Calculated properties

With r2SCAN+rVV10, we obtain for one Pd atom on a free-standing pristine MoSe2 monolayer with the trigonal prismatic 1H structure (at the transition state for passing through) a magnitude of z relative to the sheet midplane of 0.29 angstrom, an atoms-in-molecules (AIM) charge on Pd of -0.07 e, a Hirshfeld atomic spin moment, Pd of 0.14 Bohr magnetons, a total magnetization of 0 Bohr magnetons, a shortest palladium–selenium distance of 2.41 angstrom and a shortest palladium–molybdenum distance of 2.50 angstrom.